Simulation summary

According to RPBE, diffusion of the pair of substitutional Zr and a vacancy on Si sites along the (114)[1-10] symmetric tilt grain boundary in C11b WSi2 (remark: not checked against measurements) has a migration barrier along [1-10] of 3.50 eV, a migration barrier along [22-1] of 5.38 eV and a minimum migration barrier over directions, relative to the bulk value of 1.85 eV. According to r2SCAN meta-GGA, Cd migration by the vacancy mechanism in NbC (Fm-3m) (on Nb's site, paired with a vacancy of Nb) (remark: not checked against measurements; an upper bound; activation energies built on it missed their lab check) has a migration energy for three-dimensional diffusion of 3.62 eV and a highest saddle-point energy for solute jumps, relative to the most stable solute–vacancy pair of 1.14 eV.